1. IrFrCl₆ (R3̄m, rhombohedral): r2SCAN+rVV10 ρλ product along the least favorable axis 185 ×10⁻¹⁶ Ω m², degree of spin polarization of the current -100 %
2. Rh₅Ti₂Hf (Pbam, orthorhombic): r2SCAN ρλ product along the least favorable axis 26.0 ×10⁻¹⁶ Ω m²
3. NiRh4Ga3 (R-3m): r2SCAN ρλ product along the least favorable axis 25.5 ×10⁻¹⁶ Ω m², degree of spin polarization of the current 53 %
4. Ga₂Fe₇Sc₃ (R3̄m, rhombohedral): r2SCAN ρλ product along the least favorable axis 20.6 ×10⁻¹⁶ Ω m², degree of spin polarization of the current 58 %
5. Ga₄Rh₂Zr₃ (P6̄, hexagonal): r2SCAN ρλ product along the least favorable axis 40.2 ×10⁻¹⁶ Ω m²
6. Sr3Zn3Ga2 (Cmcm): r2SCAN ρλ product along the least favorable axis 47.2 ×10⁻¹⁶ Ω m²
7. Zr2TiAl3 (P63/mmc): r2SCAN ρλ product along the least favorable axis 27.5 ×10⁻¹⁶ Ω m², degree of spin polarization of the current 30 %
8. La₆CO₃N₂ (C2/m, monoclinic): r2SCAN ρλ product along the least favorable axis 21.4 ×10⁻¹⁶ Ω m²